Calculated properties

With ωB97M-V//ωB97X-D3(BJ), we obtain for gaseous Zr(OMe)4(OMe2) (name: (dimethyl ether)tetramethoxozirconium) a C 2p character of the excess-electron orbital in the fragmented anion of 69 %, an O 2p character of the excess-electron orbital in the fragmented anion of 25 % and an RMS orbital radius r_rms of the additional electron in the fragmented negative ion of 1.5 Å.